Calculated properties

Crystal, Method, Remark, Interface separation energy [J m-2]
Pm-3m TiTc(111) on Pmn21 Ag3PS4(010), r2SCAN+rVV10, this method failed a lab check: work of separation, 2.89